{"formula": "TiSi", "sg": "Pnma", "case": "B trapped at a vacancy of Si, B next to 2 Si and 7 Ti", "xc": "r²SCAN", "shortest B-Si interatomic distance [Å]": 2.20, "shortest B-Ti interatomic distance [Å]": 2.50, "off-center displacement of B from the vacancy at the nearest ideal Si site [Å]": 0.11}